- V_O near the interface of amorphous SiO2 deposited on monolayer MoS2, 2.5 Å into the amorphous SiO2 from interface 1, total charge +1, reaction: Si-H-Si → Si-Si + H on a nearby anion: r2SCAN+rVV10 + harmonic transition-state theory (remark: one path at one site in one model; may include a change elsewhere in the stack; the products have a lower arrangement; only H's modes are counted; no tunnelling; not checked against measurements) kinetic isotope effect on the reverse rate constant, kH/kD, at 125 °C 3.6, kinetic isotope effect on the reverse rate constant, kH/kD, at 400 °C 2.3
- V_O near the a-Al2O3/bixbyite-In2O3(001) interface, 2.4 Å into the bixbyite In2O3 from interface 1, total charge 0, reaction: the O vacancy + H2 → 2 H on its cations: r2SCAN + harmonic transition-state theory (remark: one path at one site in one model; the products have a lower arrangement; only H's modes are counted; no tunnelling; not checked against measurements) kinetic isotope effect on the reverse rate constant, kH/kD, at 125 °C 2.2, kinetic isotope effect on the reverse rate constant, kH/kD, at 400 °C 1.7
- vacant N site near the interface of Si3N4 on both polar faces of GaN, 1.4 Å into the GaN from interface 1, the Ga face, (0001), of GaN against Si3N4, total charge +1, reaction: the N vacancy + H2 → 2 H on its cations: r2SCAN + harmonic transition-state theory (remark: one path at one site in one model; only H's modes are counted, with one too many at the saddle; no tunnelling; not checked against measurements) kinetic isotope effect on the reverse rate constant, kH/kD, at 125 °C 0.6, kinetic isotope effect on the reverse rate constant, kH/kD, at 400 °C 0.7
- an O vacancy near the interface of SiO2 on Si0.75Ge0.25(001) strained to Si, 0.9 Å into the Si0.75Ge0.25 from interface 1, total charge 0, reaction: Si-Si + HF → Si-F + H-Si: r2SCAN + harmonic transition-state theory (remark: one path at one site in one model; only H's modes are counted, with one too many at the saddle; no tunnelling; not checked against measurements) kinetic isotope effect on the reverse rate constant, kH/kD, at 125 °C 1.0, kinetic isotope effect on the reverse rate constant, kH/kD, at 400 °C 1.0
- a C dangling bond (backed by three Si) near the interface of SiO2 on the polar faces of 4H-SiC (model 4), 0.8 Å into the 4H-SiC from interface 2, the C face, (000-1), of 4H-SiC against SiO2, total charge 0, reaction: C• + H2 → C-H + H: r2SCAN + harmonic transition-state theory (remark: one path at one site in one model; the products have a lower arrangement; only H's modes are counted; no tunnelling; the same calculation in HSE06 missed its lab check) kinetic isotope effect on the reverse rate constant, kH/kD, at 125 °C 2.5, kinetic isotope effect on the reverse rate constant, kH/kD, at 400 °C 1.9
- Si dangling bond (backed by one Ge, one O and one Si) near the interface of HfO2/SiO2 on Si0.75Ge0.25(001) strained to Si, 0.6 Å into the Si0.75Ge0.25 from interface 1, the upper (001) face of Si0.75Ge0.25 against SiO2, total charge 0, reaction: Si-H + NH3 → Si-NH2 + H2: r2SCAN + harmonic transition-state theory (remark: one path at one site in one model; an end point may not be fully relaxed; the products have a lower arrangement; only H's modes are counted; no tunnelling; not checked against measurements) kinetic isotope effect on the reverse rate constant, kH/kD, at 125 °C 1.2, kinetic isotope effect on the reverse rate constant, kH/kD, at 400 °C 1.4
- host O atom near the interface of a-Al2O3 on a-InGaZn4O7, 2.1 Å into the amorphous Al2O3 from interface 2, total charge +1, reaction: O-H → H on another O, sought towards the channel's middle: r2SCAN + harmonic transition-state theory (remark: one path at one site in one model; the products have a lower arrangement; only H's modes are counted; no tunnelling; not checked against measurements) kinetic isotope effect on the reverse rate constant, kH/kD, at 125 °C 3.6, kinetic isotope effect on the reverse rate constant, kH/kD, at 400 °C 2.3
- host O atom near the interface of a-Al2O3 on a-In3GaZn2O8, 3.2 Å into the amorphous Al2O3 from interface 2, total charge +1, reaction: O-H → H on another O, sought towards the channel's middle: r2SCAN + harmonic transition-state theory (remark: one path at one site in one model; the bonds that change differ from those named; the products have a lower arrangement; only H's modes are counted, with one too many at the saddle; no tunnelling; not checked against measurements) kinetic isotope effect on the reverse rate constant, kH/kD, at 125 °C 0.9, kinetic isotope effect on the reverse rate constant, kH/kD, at 400 °C 0.9
- a Si dangling bond (backed by two Si and one Ge) near the interface of HfO2/SiO2 on Si0.5Ge0.5(001) strained to Si, 0.6 Å into the Si0.5Ge0.5 from interface 4, the lower (001) face of Si0.5Ge0.5 against SiO2, total charge 0, reaction: Si• + H2 → Si-H + H: r2SCAN + harmonic transition-state theory (remark: one path at one site in one model; the released atom ends up bonded, not free; the products have a lower arrangement; only H's modes are counted; no tunnelling; the same calculation in HSE06 missed its lab check) kinetic isotope effect on the reverse rate constant, kH/kD, at 125 °C 3.3, kinetic isotope effect on the reverse rate constant, kH/kD, at 400 °C 2.0
- near-interfacial V_O in model 2 of an amorphous SiO2/InGaZnO4 bilayer, both layers amorphous, 1.8 Å into the amorphous SiO2 from interface 1, total charge 0, reaction: Si-Si + a free H atom → Si• + H-Si, or a bridge of H: r2SCAN + harmonic transition-state theory (remark: one path at one site in one model; may include a change elsewhere in the stack; only H's modes are counted; no tunnelling; not checked against measurements) kinetic isotope effect on the reverse rate constant, kH/kD, at 125 °C 4.1, kinetic isotope effect on the reverse rate constant, kH/kD, at 400 °C 2.3
- regular O atom near the interface of HfO2/SiO2 on Si(001), 1.0 Å into the amorphous SiO2 from interface 1, the upper (001) face of Si against SiO2, total charge +1, reaction: H in a bond of the channel → H on the interface's O: r2SCAN + harmonic transition-state theory (remark: one path at one site in one model; only H's modes are counted; no tunnelling; not checked against measurements) kinetic isotope effect on the reverse rate constant, kH/kD, at 125 °C 4.6, kinetic isotope effect on the reverse rate constant, kH/kD, at 400 °C 2.5
- near-interface O vacancy in Si4O5N2/Si(001), 0.3 Å into the amorphous Si4O5N2 from interface 1, total charge 0, reaction: Si-Si + HF → Si-F + H-Si: r2SCAN + harmonic transition-state theory (remark: one path at one site in one model; only H's modes are counted; no tunnelling; not checked against measurements) kinetic isotope effect on the reverse rate constant, kH/kD, at 125 °C 2.4, kinetic isotope effect on the reverse rate constant, kH/kD, at 400 °C 1.8
- As dangling bond with one As, one Ga and one In back-bond near the Al2O3/As-terminated In0.5Ga0.5As(001) interface, 1.4 Å into the In0.5Ga0.5As from interface 2, the lower As-terminated (001) face of In0.5Ga0.5As against Al2O3, total charge 0, reaction: among the atoms of As• + H2O, a step that breaks O-H and forms As-H: r2SCAN + harmonic transition-state theory (remark: one path at one site in one model; a more direct path may be much lower; only H's modes are counted; no tunnelling; not checked against measurements) kinetic isotope effect on the reverse rate constant, kH/kD, at 125 °C 2.2, kinetic isotope effect on the reverse rate constant, kH/kD, at 400 °C 1.8
- missing O atom near the interface of amorphous HfO2 with amorphous InGaZnO4, 0.7 Å into the amorphous HfO2 from interface 2, total charge +2, reaction: H in the O vacancy + H on a nearby anion → the vacancy + H2: r2SCAN + harmonic transition-state theory (remark: one path at one site in one model; only H's modes are counted; no tunnelling; not checked against measurements) kinetic isotope effect on the reverse rate constant, kH/kD, at 125 °C 2.5, kinetic isotope effect on the reverse rate constant, kH/kD, at 400 °C 2.1
- Ge dangling bond back-bonded to three Ge atoms near the Al2O3/Ge(001) interface, 0.7 Å into the Ge from interface 1, the upper (001) face of Ge against Al2O3, total charge 0, reaction: Ge• + H2O → Ge-OH + H: r2SCAN + harmonic transition-state theory (remark: one path at one site in one model; the released atom ends up bonded, not free; only H's modes are counted, with one too many at the saddle; no tunnelling; not checked against measurements) kinetic isotope effect on the reverse rate constant, kH/kD, at 125 °C 2.6, kinetic isotope effect on the reverse rate constant, kH/kD, at 400 °C 1.7
- an O vacancy near the interface of amorphous HfO2 on amorphous SiO2, 0.3 Å into the amorphous HfO2 from interface 1, total charge 0, reaction: the O vacancy + H2 → 2 H on its cations: r2SCAN + harmonic transition-state theory (remark: one path at one site in one model; the H2 is bound to the site; only H's modes are counted; no tunnelling; not checked against measurements) kinetic isotope effect on the reverse rate constant, kH/kD, at 125 °C 2.0, kinetic isotope effect on the reverse rate constant, kH/kD, at 400 °C 1.7
- an In dangling bond (backed by two P and one O) near the interface of Al2O3 on In-terminated InP(001), 0.4 Å into the InP from interface 2, the lower cation-terminated (001) face of InP against Al2O3, total charge 0, reaction: In• + H2O → In-OH + H: r2SCAN + harmonic transition-state theory (remark: one path at one site in one model; the released atom ends up bonded, not free; the products have a lower arrangement; only H's modes are counted; no tunnelling; not checked against measurements) kinetic isotope effect on the reverse rate constant, kH/kD, at 125 °C 2.2, kinetic isotope effect on the reverse rate constant, kH/kD, at 400 °C 1.7
- near-interface Si dangling bond (back bonds: 2 N, 1 O) in Si2N2O on Si(001), 3.4 Å into the amorphous Si2N2O from interface 2, total charge 0, reaction: Si• + H2O → Si-OH + H: r2SCAN + harmonic transition-state theory (remark: one path at one site in one model; the bonds that change differ from those named; the released atom ends up bonded, not free; only H's modes are counted; no tunnelling; not checked against measurements) kinetic isotope effect on the reverse rate constant, kH/kD, at 125 °C 2.5, kinetic isotope effect on the reverse rate constant, kH/kD, at 400 °C 1.8
- missing O atom near the interface of amorphous HfO2 with amorphous In3GaZn2O8, 2.8 Å into the amorphous In3GaZn2O8 from interface 2, total charge +1, reaction: H in the O vacancy → the vacancy + H on a nearby anion: r2SCAN + harmonic transition-state theory (remark: one path at one site in one model; the products have a lower arrangement; only H's modes are counted; no tunnelling; not checked against measurements) kinetic isotope effect on the reverse rate constant, kH/kD, at 125 °C 5.8, kinetic isotope effect on the reverse rate constant, kH/kD, at 400 °C 2.9
- Si DB backed by three O atoms near the Si0.5Ge0.5(001)/SiO2 interface, Si0.5Ge0.5 strained to Si, 3.6 Å into the amorphous SiO2 from interface 2, total charge 0, reaction: Si• + H2O → Si-OH + H: r2SCAN + harmonic transition-state theory (remark: one path at one site in one model; an end point may not be fully relaxed; only H's modes are counted; no tunnelling; not checked against measurements) kinetic isotope effect on the reverse rate constant, kH/kD, at 125 °C 1.4, kinetic isotope effect on the reverse rate constant, kH/kD, at 400 °C 1.4
- an O vacancy near the interface of amorphous HfO2 on amorphous In2O3, 5.4 Å into the amorphous HfO2 from interface 1, total charge +1, reaction: H in the O vacancy → the vacancy + H on a nearby anion: r2SCAN + harmonic transition-state theory (remark: one path at one site in one model; the products have a lower arrangement; only H's modes are counted; no tunnelling; not checked against measurements) kinetic isotope effect on the reverse rate constant, kH/kD, at 125 °C 4.0, kinetic isotope effect on the reverse rate constant, kH/kD, at 400 °C 2.4
- Si DB with Si_2O backbonding near the SiO2/Si(001) interface, 1.2 Å into the Si from interface 1, total charge 0, reaction: Si-H + H2O → Si-OH + H2: r2SCAN + harmonic transition-state theory (remark: one path at one site in one model; the products have a lower arrangement; only H's modes are counted; no tunnelling; not checked against measurements) kinetic isotope effect on the reverse rate constant, kH/kD, at 125 °C 2.6, kinetic isotope effect on the reverse rate constant, kH/kD, at 400 °C 2.2
- Si DB with Si_2O backbonding near the Al2O3/Si(001) interface, 0.6 Å into the Si from interface 2, the lower (001) face of Si against Al2O3, total charge +1, reaction: Si-H + H on an anion → bare Si + H2: r2SCAN + harmonic transition-state theory (remark: one path at one site in one model; only H's modes are counted; no tunnelling; the same calculation in HSE06 missed its lab check) kinetic isotope effect on the reverse rate constant, kH/kD, at 125 °C 1.4, kinetic isotope effect on the reverse rate constant, kH/kD, at 400 °C 1.7
- N3≡Si• dangling bond near the Si3N4/Al0.25Ga0.75N polar-face interfaces, 5.1 Å into the amorphous Si3N4 from interface 2, the N face, (000-1), of Al0.25Ga0.75N against Si3N4, total charge 0, reaction: Si-H + H′2 → Si-H′ + HH′: r2SCAN + harmonic transition-state theory (remark: one path at one site in one model; the products have a lower arrangement; only H's modes are counted; no tunnelling; not checked against measurements) kinetic isotope effect on the reverse rate constant, kH/kD, at 125 °C 2.8, kinetic isotope effect on the reverse rate constant, kH/kD, at 400 °C 2.2